Calculated properties

Q: What does HSE06@PBE give for LuTaO4 [P-4m2]?
A: The calculated bandgap energy is 4.5 eV.

Task: estimate the GGA-PBE result for In3B2As2Sb3 [R3m].
Answer: heat of formation 0.4 eV/atom

Task: estimate the GGA-PBE result for KBiO2 [R-3m].
Answer: lowest optical phonon frequency at Γ (imaginary shown as negative) -67.11 cm-1, average electronic part of the relative permittivity 5.350 and long-wavelength index of refraction (isotropic average) 2.313

Task: estimate the GGA-PBE result for TaMoN2 [P-3m1].
Answer: heat of formation -0.7 eV/atom

Task: estimate the HSE06@PBE result for AlB2N3 [Cm] (under uniaxial strain of -1% in the [001] direction).
Answer: calculated bandgap energy 4.1 eV

Q: What does DFT-LDA give for TaWCo6 [P-6m2] (-0.75% (0001) biaxial strain)?
A: The strain perpendicular to the (0001) plane is 0.494 %.

Task: estimate the r²SCAN result for BaZrO3 [I4/mcm] (under uniaxial strain of -0.5% in the [001] direction).
Answer: me* 0.52 m_0

Q: What does MACE-MPA-0 (machine-learned potential) give for Ti4Si3Ge [P2/m] (remark: doubtful)?
A: The heat of formation is -0.5 eV/atom.

Task: estimate the rev-vdW-DF2 result for GeBi3SbTe7 [P3m1] ((0001) plane strained biaxially by +2.4%, remaining dimensions unchanged).
Answer: me* 0.11 m_0

Q: What does r²SCAN give for TiZrCN [P4/mmm] (+1.5% uniaxial strain along [100])?
A: The V/N is 11 Å³/atom.

Task: estimate the GGA-PBE result for ordered Ta1.5Nb0.5O5 [Pmm2] (+0.5% (001) biaxial strain).
Answer: mh* (harmonic average over directions) 1.915 m_0, energy relative to the unstrained structure 0.575 meV/atom and average in-plane normal stress (+ tensile, − compressive) 1.759 GPa

Q: What does DFT-LDA give for tetragonal PbVO3 (opposite spins on successive (100) layers)?
A: The calculated bandgap energy is 0.0 eV.

Task: estimate the HSE06@PBE result for a sheet of SnGeBi4Te8 (+0.75% uniaxial strain in its plane, at right angles to a shortest lattice vector).
Answer: ionisation energy 5.2 eV

Q: What does PBE+U give for Na3BiNi2O6 [C2/m]?
A: The V/N is 12 Å³/atom.

Q: What does GGA-PBEsol give for Ba2ScTaO6 [Pmm2] (+1.5% uniaxial strain along [100]) (remark: doubtful)?
A: The mh* (harmonic average over directions) is 1.643 m_0.

Task: estimate the PET-OMat-S (machine-learned potential) result for SrScB4C4 [P4/m] (-3% uniaxial strain along [110], other dimensions held).
Answer: energy relative to the unstrained structure 14.96 meV/atom and stress along the uniaxial loading direction (positive for tension) -15.35 GPa